Simulation summary

Calculations on the Mgᵢ defect in antifluorite GeMg₂ (under the most favorable growth conditions for the defect) with r2SCAN with HSE06 band edges (remark: further charges may be stable) yield a ΔHf (EF = E_VBM + Eg/2) of 1.15 eV. With HSE06, we obtain for Cd vacancy in HgCdO2 in R-3m (remark: further charges may be stable) a trap level Et − Ev (0/2-) of 0.90 eV and a trap depth Ec − Et (0/2-) of 1.02 eV. Calculations on the (10-11) surface of RbSbF6 in R-3 (ending in half a plane of Rb over F) with r2SCAN yield a shift of the outer Rb atoms toward the vacuum, relative to the slab midplane of -0.42 Å. With PBE0, we obtain for Mg_Al-Mg_Al in rhombohedral AlLaO₃ in R-3c (remark: the host may rearrange around Mg_Al–Mg_Al(+1)) a binding energy of the complex for Mg_Al[0] + Mg_Al[1+] -> (Mg_Al–Mg_Al)[1+] (energy cost of separating the pair) of 0.54 eV.